Formula  System  Theory  Remark  Areal density of contacts from the film's Hf to the electrode's Ru [per nm²]  Shortest length of contacts from the film's Hf to the electrode's Ru [Å]  Mean length of contacts from the film's Hf to the electrode's Ru [Å]
a shorted capacitor of polar (Pca21) Hf0.5Zr0.5O2 (111) between Ru(0001) electrodes  6 cation planes thick, ordered alloy, at -1% biaxial strain, hcp Ru strained to fit the film, abrupt single-domain model, polarization counted from cubic fluorite, at the interface that the polarization points away from  r²SCAN+rVV10  not checked against measurements  15.8  3.04  3.45